Calculated properties

formula	system	method	remark	result
a-InGaZnO4 (low density, 4.75 g/cc)	H atom (of a hydroxyl; nearest O at 0.981 and 2.16 Å; its O has Ga at 1.97 Å (which has 4 O), In at 2.14 Å (5 O), Zn at 2.47 Å (4 O)) at interstitial H (charge +1; as a hydroxyl; nearest metals Ga at 2.4 Å, In at 2.7 Å, Zn at 2.9 Å, In at 2.9 Å and Zn at 3.2 Å)	LAK on r²SCAN geometries	such values missed their lab check, which had only other elements; a learned potential made the glass	quadrupole coupling C_Q of ²H 0.249 MHz; field-gradient asymmetry η 0.09
GaMe3 adsorbed on amorphous SiO2 with 4.1 Si-CH3 per nm²	coverage 0.69 per nm², intact	r²SCAN+rVV10	one small patch, and a learned potential made the glass; at best metastable, as a reacted form is lower in r2SCAN+rVV10	net Bader charge on the adsorbate -0.01 e; vacuum level shift on adsorption 0.31 eV
surface reaction CH2CHCHCH2O_ads → CH2CHCHCH2_ads + O_ads on single-crystal Ru(0001)	-	RPBE//rev-vdW-DF2	not checked against measurements	reaction energy (each species adsorbed separately) -0.84 eV
polar orthorhombic (Pca21) HfO2	(101) film at +1% biaxial strain, single domain, axis 1 the long one and 3 along the polarization as counted from fluorite	DFT (r2SCAN)	not checked against measurements	elastic constant C44 93 GPa; elastic constant C55 86 GPa; elastic constant C66 129 GPa